{"compound": "near-interface Si2O≡Si• center with added Cl in HfSiO4/Si(001)", "system": "at a depth of 0.6 Å in Si, measured from interface 2 between its lower (001) face and HfSiO4", "method": "DFT-HSE06", "remark": "one site in one model; the site was built around H, so may be tight; a lower structure may be missing; not checked against measurements", "energy change on passivation, with atoms exchanged with Cl2 molecules and the Fermi level at the centre of the silicon band gap (negative if energy is released) [eV]": -2.31, "reaction energy for passivation by HCl with release of 1/2 H2 (E_F at Si mid-gap, negative = exothermic) [eV]": -1.33}
{"compound": "sulfur vacancy with an added chlorine atom near the interface of amorphous HfO2 deposited on monolayer WS2", "system": "interface 1, 1.5 Å deep in the monolayer WS2", "method": "HISS", "remark": "one site in one model; not checked against measurements", "ΔE of passivation with a Cl2 molecular reference at E_F = E_midgap(1L WS2), negative = exothermic [eV]": -2.11, "passivation reaction energy (negative if exothermic) from HCl, releasing 1/2 H2 (Fermi level at mid-gap of monolayer WS2) [eV]": -1.09}